Simulation summary

According to r2SCAN+rVV10, monoclinic La6AsSe3S2 in C2/m has a Drude plasma frequency of 3.68 eV, a Fermi velocity vF (rms) of 5.44 ×10⁵ m/s, an electrical resistivity times electron MFP of 20.9 ×10⁻¹⁶ Ω m², a lowest Drude plasma frequency of 3.04 eV, a maximum plasma frequency of 4.00 eV and a ρλ product along the best axis of 17.9 ×10⁻¹⁶ Ω m².